DFT results

Formula  Space group  Functional  Minimum optical phonon frequency ω$_{min}$ at the Γ point (imaginary modes negative) [cm-1]  Tr(κ$_{L}$)/3 at 300 K [W m⁻¹ K⁻¹]  Lattice contribution to the thermal conductivity normal to the c axis at 300 K [W m⁻¹ K⁻¹]  c-axis phonon thermal conductivity κ$_{ph}$ at T = 300 K [W m⁻¹ K⁻¹]  Average κ$_{L}$ at 300 K (isotopically pure) [W m⁻¹ K⁻¹]
rhombohedral LaBiO$_{3}$  R$\bar{3}$  DFT-r2SCAN  92.29  2.114  2.201  1.940  2.114